DFT results

Compound & Symmetry & System & Functional & Remark & Result & expt. \\
\hline
WNb$_{2}$CN$_{2}$ & No. 5 & - & DFT-PBEsol & - & density of states N(E) averaged over approximately E$_{F}$ ± 0.2 eV 0.117 states/eV per atom; direction-averaged ρλ 50.42 10⁻¹⁶ Ω m² & - \\
Cd$_{4}$Zn$_{2}$Se$_{3}$Te$_{3}$ & No. 8 & -1.2% uniaxial strain along [010] & Stillinger-Weber (force field) & - & strain energy per atom 0.776 meV/atom; longitudinal stress in uniaxial tension (+) or compression (−) -0.726 GPa & - \\
2H-SiC & No. 186 & -1.5% uniaxial strain along [11-20], other dimensions held & PBE0@PBE & - & calculated band gap 3.69 eV & unstrained SiC (2H, P63mc): band gap = 3.2 eV \\
W3MoS3Se5 & Cm & -0.8% biaxial strain in the (100) plane & PET-OMAD-S+D3(BJ) (machine-learned potential) & - & V/N 17.7 Å³/atom & - \\
Na$_{2}$F$_{3}$ & No. 167 & - & WC & doubtful: it relaxed to a cell whose proportions differ from the given one's by over 8% & density of states N(E) averaged over approximately E$_{F}$ ± 0.2 eV 1.976 states/eV per atom & - \\
Mn$_{3}$SnN & No. 115 & - & MACE-MPA-0 (machine-learned potential) & - & E$_{form}$ -0.22 eV/atom & - \\
ordered Ga$_{0.75}$Al$_{0.25}$N & No. 215 & +3% biaxial strain in the (110) plane & DFT (LDA) & - & calculated band gap 1.99 eV & Ga0.75Al0.25N (alloy, amorphous): optical gap = 4.1 eV (film, from transmission cutoff near 300 nm, UV-visible transmission) \\
ZrNbW$_{2}$N$_{4}$ & No. 25 & - & DFT-PBEsol & - & E$_{form}$ -0.97 eV/atom & - \\
VSiC$_{2}$ & No. 156 & - & PET-MAD-S 1.6 (machine-learned potential) & - & E$_{form}$ -0.14 eV/atom & - \\
BaFe$_{2}$PbO$_{6}$ & No. 123 & - & DFT-PBE & - & E$_{form}$ -1.52 eV/atom & - \\
Sn$_{2}$Fe$_{2}$Ho & I4/mmm & on the lattice of HoRu2Sn2 & DFT-r2SCAN & - & net magnetic moment μ 1.84 μB per atom & - \\
TiTaGe$_{2}$ & No. 25 & - & DFT-PBEsol & - & V/N 16.1 Å³/atom & - \\